- Ir(111), with a quarter layer of O in fcc hollows (2×2), Cl atom (bonded to Mo, and to Ir of the surface; Cl-Mo 2.54 Å, Cl-surface Ir 2.41 Å) of intact adsorbed MoOCl4, coverage 0.98 per nm²: r2SCAN on r2SCAN+rVV10 geometries (remark: at best metastable, as a reacted form is lower) Bader effective charge of chlorine in the ground state -0.38 e, Q_Bader of Cl (final state, incl. core-hole charge) 0.03 e, screening electrons gained by the adsorbate with the core hole (Bader count, which overstates charge transfer) 0.71